DFT results

Neutral Vac_N (next to 3 Si) in ordered Ge₁.₅Si₁.₅N₄ in #174 (supercell of 28 atoms) was studied in r²SCAN+rVV10 (remark: doubtful), where its total magnetic moment per cell equals 1 Bohr magnetons.
Within GGA-PBEsol, neutral Vac_Sn in CdSnO₃ in #155 (supercell of 30 atoms) is found to have a total magnetic moment per cell of 4 Bohr magnetons and a maximum local spin moment of 0.477 Bohr magnetons.
Neutral Vac_Y in Y₂TeO₆ in #148 (supercell of 36 atoms) was studied in GGA-PBE, where its total magnetic moment per cell equals 3 Bohr magnetons and its maximum local spin moment equals 0.611 Bohr magnetons.
Within TPSS, Sn_In in YInAlGaO₆ in #146 (1 out of 4) (remark: doubtful) is found to have a total magnetic moment per cell of 0.926 Bohr magnetons.